First-principles data

crystal  system  functional  remark  result
cyclo[CH₂CH₂CH₂CH₂CH]* on Ir(111)  -  rev-vdW-DF2  -  q_Bader(ads) -0.02 e; ΔΦ_ads at an area of 1.03 nm² per adsorbate -0.80 eV; top harmonic vibrational frequency of the adsorbed species 2995 cm⁻¹
adsorbed HI on TMS-capped α-cristobalite SiO₂(101), 2.4 O-TMS/nm² and 2.4 OH/nm²  intact molecule, surface coverage 0.61 nm^-2  r²SCAN+rVV10  one of several forms of this termination  total Bader charge summed over the adsorbate atoms, net of nuclear charge 0.03 e; adsorption-induced change in vacuum level, ΔE_vac 0.09 eV
SiH₄ on the 2×1 Si(100) surface, each dimer half NH₂- and half H-terminated, with the NH₂ ends all on one side of the row  intact molecule, surface coverage 0.85 nm^-2  r²SCAN+rVV10  -  total Bader charge summed over the adsorbate atoms, net of nuclear charge -0.01 e; adsorption-induced change in vacuum level, ΔE_vac 0.02 eV
NH2 adsorbed on Cu(111)  -  rev-vdW-DF2  -  q_Bader(ads) -0.40 e; ΔΦ_ads at an area of 0.9 nm² per adsorbate -0.42 eV; top harmonic vibrational frequency of the adsorbed species 3435 cm⁻¹
CH₃CH/Mo(110) adsorption system  -  rev-vdW-DF2  -  q_Bader(ads) -0.76 e; ΔΦ_ads at an area of 1.12 nm² per adsorbate -0.40 eV; top harmonic vibrational frequency of the adsorbed species 3001 cm⁻¹
Ru(CH3) adsorbed on Ru(0001)  -  rev-vdW-DF2  -  q_Bader(ads) -0.02 e; ΔΦ_ads at an area of 1.02 nm² per adsorbate -0.26 eV; top harmonic vibrational frequency of the adsorbed species 3005 cm⁻¹
SiCl adsorbed on the silicon-terminated (021) face of the C49 polymorph of TiSi₂ (a axis shortest, b axis longest)  -  rev-vdW-DF2  -  q_Bader(ads) -0.27 e; ΔΦ_ads at an area of 1.36 nm² per adsorbate 0.06 eV; top harmonic vibrational frequency of the adsorbed species 504 cm⁻¹
Ti(HBr)(NH₂)Br₃ adsorbed on TiN(100) exposing both N and Ti atoms  -  rev-vdW-DF2  a bond is so stretched that an adsorbate may be little more than its pieces; some starts fell apart, so it may be short-lived  q_Bader(ads) -0.75 e; ΔΦ_ads at an area of 1.07 nm² per adsorbate 0.59 eV; top harmonic vibrational frequency of the adsorbed species 3440 cm⁻¹